stannite CZGeSe was studied in hybrid DFT (HSE06), where its magnetic moment equals 0.00 Bohr magnetons per atom.
the Sc-Mg-Hf compound Sc2Mg2Hf [P63/mmc] was studied in DFT (r2SCAN), where its average volume per atom equals 23.7 Å3/atom.
The (111) surface of Cu-Al compound Cu7Al [Fm-3m] was studied in PET-MAD, on structures that it relaxed and DFT didn't (remark: on the Cu side of (111), nearest to Cu), where its activation energy for H2S* dissociation (ML potential energies and geometries) equals 0.18 eV, its E_TS for H2S dissociation (relaxed and evaluated with an ML potential) equals -0.32 eV and its MLIP energy of adjacent coadsorbed H2S fragments (MLIP-relaxed structures) equals -1.34 eV.
thallium magnesium trichloride(010) [Pnma] was studied in r2SCAN+rVV10, where its E_surf equals 0.35 J m⁻².
the barium magnesium oxide BaMgO2 [R-3m] was studied in DFT (r2SCAN), where its average volume per atom equals 14.7 Å3/atom.
the thallium lanthanum oxide Tl3LaO6 [Ia-3] was studied in DFT (r2SCAN), where its ΔH_f equals -1.45 eV atom⁻¹.
Within DFT (r2SCAN), the Hf-Mo compound HfMo2 [P63/mmc] is found to have a ρ_calc of 11.46 g/cm^3, an energy above the convex hull of competing phases of 8 meV per atom, a cohesive energy per atom of 6.05 eV atom⁻¹ and a DOS(E_F) of 0.55 per eV per atom. As measured, HfMo2 (phase not stated) has a density of 11.5 g/cm³ (approximate).
Within DFT (r2SCAN), the (100) surface of cobalt gallium germanide CoGaGe [P21/m] is found to have a ΔE_H* (r2SCAN) of -0.075 eV, a CO adsorption energy (r2SCAN) of -1.07 eV and an E_ads(H) − E_ads(CO) (r²SCAN) of 0.99 eV.
The (10-2) surface of Sr3Ge2Se7 [P21/c] was studied in r2SCAN+rVV10, where its E_surf equals 0.53 J m⁻².
Within the study of a defect (r2SCAN+rVV10, against HSE06's band edges, with one trapped carrier's self-interaction removed), magnesium-site aluminum (Al_Mg) in zinc blende magnesium selenide [F-43m] is found to have a ΔE_f of the defect at midgap under optimal growth conditions for its formation of -0.34 eV.
Within DFT (r2SCAN), CuAlCl4 [P-42c] is found to have a ρ_calc of 2.61 g/cm^3, an energy above the convex hull of competing phases of -9 meV per atom and a cohesive energy per atom of 3.51 eV atom⁻¹.
The (21-31) surface of Pr-Rh-In compound PrRhIn [P-62m] was studied in DFT (r2SCAN), where its E_surf equals 1.16 J m⁻².
the nickel aluminum oxide Ni3AlO6 [P-3m1] was studied in r2SCAN, with faces that a learned potential relaxed and DFT didn't, where its formation energy of a 5 nm nanoparticle from MLIP-relaxed slabs (no DFT relaxation) equals -1.486 eV atom⁻¹.
linnaeite (cobalt(II,III) sulfide) was studied in DFT (r2SCAN), where its ρ_calc equals 4.81 g/cm^3, its energy above the convex hull of competing phases equals -43 meV per atom and its cohesive energy per atom equals 4.25 eV atom⁻¹. As measured, it has a density of 4.8772 g/cm³ (linnaeite, spinel type, 298 K, X-ray diffraction).
The (110) surface of Nd-Ir-Zn compound NdIr2Zn9 [I41/amd] was studied in RPBE, where its OH adsorption energy using the revised PBE functional of Hammer, Hansen and Nørskov equals -0.86 eV, its adsorption energy of atomic chlorine at the GGA-RPBE level equals -1.63 eV and its RPBE adsorption energy difference ΔE_Cl − ΔE_OH equals -0.764 eV.
Ni5Pd3 [P4/mmm] was studied in DFT (r2SCAN), where its ΔH_f equals 0.04 eV atom⁻¹.
Within DFT (r2SCAN), the (20-1) surface of hafnium cobalt germanide Hf3CoGe3 [C2/m] (no spin) is found to have a work function of 3.52 eV.
Within DFT (r2SCAN), Al2N2O3SiSr [P212121] is found to have a K_0 of 126 GPa.
the strontium gallium oxide Sr3Ga2O6 [I4/mmm] was studied in DFT (r2SCAN), where its optical dielectric constant calculated with r2SCAN equals 3.80.
Si2Se [Cmcm] (scheme: MBD-FI, parts: layers) was studied in HSE06+MBD-FI, where its interlayer binding energy (HSE06+MBD-FI) equals 12.6 meV/Å².
Within DFT (r2SCAN), a neutral oxygen monovacancy (V_O) in titanium tin oxide TiSn4O10 [P-1] is found to have a vacancy-induced Δμ_tot of 0.00 Bohr magnetons.
Within DFT (r2SCAN), La2Pt7In12 [P-6] is found to have a ΔH_f of -0.71 eV atom⁻¹.
Within r2SCAN+rVV10, the (111) surface of lithium cadmium antimonide Li2CdSb [Fm-3m] is found to have an E_surf of 0.50 J m⁻².
Within RPBE, β1-NiZn(101) (remark: on (101), next to Ni and Zn) is found to have a RPBE activation energy for N2 dissociation from the gas phase of 3.72 eV, a RPBE energy of N2 fragments coadsorbed on neighboring sites of 3.06 eV and a RPBE transition-state energy for N2 dissociation of 3.725 eV.
Within DFT (r2SCAN), the (100) surface of yttrium germanide Y5Ge4 [Cmce] is found to have a r2SCAN energy change on adsorption of H2 without dissociation of -0.33 eV.
Within r2SCAN+U+rVV10, the magnesium vanadium oxide MgV5O10 [P1] is found to have a K_0 of 154 GPa.
Within DFT (r2SCAN), BaLaMgO6Ru(211) [I-4] (remark: may be polar) is found to have an E_surf of 1.40 J m⁻².
Within G0W0 with spin-orbit coupling, the silver zinc indium telluride AgZn2InTe4 [I-42m] is found to have a calculated band-gap energy of 1.40 eV.
ordered Mg0.25Hg0.75S(102) [I-42m] was studied in DFT (r2SCAN) (remark: on (102), next to Hg and S), where its r2SCAN activation energy for H2 dissociation from the gas phase equals 1.025 eV, its activation barrier E_a for H2(ads) dissociation calculated with the r2SCAN functional equals 1.16 eV, its E_TS(H2 dissociation, r²SCAN) equals 1.03 eV and its energy of dissociatively adsorbed H2 with adjacent fragments, using the r²SCAN functional equals 0.40 eV.
the tantalum aluminum carbide Ta3AlC [Cmcm] was studied in DFT (r2SCAN), where its shear modulus of elasticity equals 109 GPa and its E equals 281 GPa.
cubic perovskite NbO3Sr(100) [Pm-3m] was studied in r2SCAN+rVV10, where its work function equals 2.62 eV.
Within r2SCAN, against HSE06's band edges, a carbon interstitial (C_i) in YPS [P21/m] is found to have a donor CTL below the CB minimum of 3.90 eV, an acceptor level above the VBM of 4.43 eV and a min(E_T − E_V, E_C − E_T) for the deepest defect level of 3.17 eV.